DFT results

formula  space group  case  method  computed energy band gap [eV]
Pb2SBr2  Cmcm  sheet, 1 layer  rev-vdW-DF2  1.94